With HSE06, we obtain for a (001)-oriented Cu3In2GaSe6 surface (space group C2, #5) (CuInSe-terminated, with Se beneath, from the bulk band edges) a conduction band minimum below the vacuum level of 4.7 eV.

Calculations on a (130)-oriented YTi4N6 surface (space group Cmcm, #63) (terminated by a half layer of YN, with N beneath) with r²SCAN yield a work function Φ of 2.9 eV.